Calculated properties

| formula | case | method | remark | isotropic ²⁷Al HFCC [MHz] | b(²⁷Al) = (A_∥ − A_iso)/2 [MHz] |
|---|---|---|---|---|---|
| sapphire (alumina) | substitutional C on the Al site neighboring substitutional F on the O site (CAl–FO), charge +1, spin 1/2, about C1 symmetry, nucleus: Al with 5 O at 1.83 to 2.13 Å and 1 F at 1.85 Å, 3.17 Å from the atom with the most spin | DFT-HSE06 | the isotropic part lacks core polarization | 18.1 | 1.55 |
| 2H-aluminum nitride | substitutional Ge on the Al site neighboring interstitial N (Ge_Al–N_i), charge -1, spin 1/2, about Cs symmetry, nucleus: Al with 4 N at 1.89 to 1.91 Å, 2.72 Å from the atom with the most spin, mean of 2 alike | DFT-HSE06 | this charge is never the stable one; the isotropic part lacks core polarization | -11.3 | 2.68 |